DFT results

- aluminum nitride (AlN), substitutional Y impurity at the Al site neighboring a substitutional C impurity at the N site, defect charge 0, electron spin 1/2, point symmetry close to C_3v: r²SCAN on HSE06 geometries net unpaired spin on all aluminum atoms combined 0.03 electrons, net unpaired spin on all carbon atoms combined 0.69 electrons, net unpaired spin on all nitrogen atoms combined 0.17 electrons, net unpaired spin on all yttrium atoms combined 0.10 electrons
- sapphire (Al$_{2}$O$_{3}$), substitutional Ir impurity at the Al site, defect charge -1, electron spin 1/2, point symmetry ~C1: PBEsol on HSE06 geometries net unpaired spin on all aluminum atoms combined 0.01 electrons, net unpaired spin on all iridium atoms combined 0.67 electrons, net unpaired spin on all oxygen atoms combined 0.32 electrons
- low quartz (SiO$_{2}$), substitutional Hf impurity at the Si site neighboring a substitutional Al impurity at the Si site, defect charge 0, electron spin 1/2, point symmetry ~C1: hybrid DFT (HSE06) (remark: HSE06, which gave the structure, may spread the hole too far) net unpaired spin on all aluminum atoms combined -0.01 electrons, net unpaired spin on all hafnium atoms combined 0.00 electrons, net unpaired spin on all oxygen atoms combined 1.02 electrons, net unpaired spin on all silicon atoms combined 0.00 electrons
- hafnium zirconium oxide (HfZrO$_{4}$) [Pc, no. 7], substitutional F impurity at the O site neighboring a substitutional Al impurity at the Zr site, ferroelectric orthorhombic phase with alternating (001) planes of Hf and Zr, q = +1, S = 1/2, at the O site neighboring 2 Hf and 1 Zr at 2.11 Å on average, near-C1 symmetry: PBEsol on HSE06 geometries (remark: a lower, rearranged state exists) net unpaired spin on all aluminum atoms combined -0.01 electrons, net unpaired spin on all fluorine atoms combined 0.00 electrons, net unpaired spin on all hafnium atoms combined -0.01 electrons, net unpaired spin on all oxygen atoms combined 1.02 electrons, net unpaired spin on all zirconium atoms combined 0.00 electrons
- HfSiO4 [I41/amd], Al on Si's site next to interstitial H, charge +1, spin 1/2, about C1 symmetry: DD-PBE0 on HSE06 geometries net unpaired spin on all aluminum atoms combined 0.00 electrons, net unpaired spin on all hydrogen atoms combined 0.00 electrons, net unpaired spin on all hafnium atoms combined -0.02 electrons, net unpaired spin on all oxygen atoms combined 1.02 electrons, net unpaired spin on all silicon atoms combined 0.00 electrons
- diamond-cubic Ge [Fd-3m], Al on Ge's site next to N on Ge's site, at the measured lattice, charge -1, spin 1/2, about Cs symmetry: DD-PBE0 on HSE06 geometries (remark: this charge is never the stable one) net unpaired spin on all aluminum atoms combined 0.01 electrons, net unpaired spin on all germanium atoms combined 0.86 electrons, net unpaired spin on all nitrogen atoms combined 0.13 electrons
- beta-Ga$_{2}$O$_{3}$, substitutional Li impurity at the Ga site neighboring a substitutional Al impurity at the Ga site, net charge -1, electron spin 1/2, host Ga sites with 4 bonds to O averaging 1.84 Å and 6 averaging 2.00 Å, symmetry close to C1: DD-PBE0 on HSE06 geometries net unpaired spin on all aluminum atoms combined 0.00 electrons, net unpaired spin on all gallium atoms combined -0.02 electrons, net unpaired spin on all lithium atoms combined 0.00 electrons, net unpaired spin on all oxygen atoms combined 1.02 electrons
- monoclinic HfO$_{2}$, Cu at an interstitial site neighboring a substitutional Al impurity at the Hf site, defect charge -1, electron spin 1/2, point symmetry ~C1: PBEsol on HSE06 geometries (remark: this charge is never the stable one) net unpaired spin on all aluminum atoms combined 0.00 electrons, net unpaired spin on all copper atoms combined 0.25 electrons, net unpaired spin on all hafnium atoms combined 0.37 electrons, net unpaired spin on all oxygen atoms combined 0.38 electrons
- monoclinic ZrO2 [P21/c], Al on Zr's site next to interstitial F, charge -1, spin 1/2, about C1 symmetry: DD-PBE0 on HSE06 geometries (remark: this charge is never the stable one) net unpaired spin on all aluminum atoms combined 0.00 electrons, net unpaired spin on all fluorine atoms combined 0.00 electrons, net unpaired spin on all oxygen atoms combined 1.03 electrons, net unpaired spin on all zirconium atoms combined -0.04 electrons
- α-quartz GeO$_{2}$, substitutional F impurity at the O site neighboring a substitutional Al impurity at the Ge site, defect charge -1, electron spin 1/2, point symmetry ~C1: PBEsol on HSE06 geometries (remark: this charge is never the stable one) net unpaired spin on all aluminum atoms combined 0.00 electrons, net unpaired spin on all fluorine atoms combined 0.11 electrons, net unpaired spin on all germanium atoms combined 0.45 electrons, net unpaired spin on all oxygen atoms combined 0.43 electrons